Calculated properties

formula & space group & case & method & theoretical band gap [eV] & lab value \\
\hline
diamond cubic Sn & - & +2.25% biaxial (110) strain at constant perpendicular cell length & PBEsol & 0.00 & unstrained Sn (α, Fd-3m): band gap 0.0 eV (0 K) \\
BeSO4 & I-4 & - & GW (G₀W₀@PBE) & 10.27 & - \\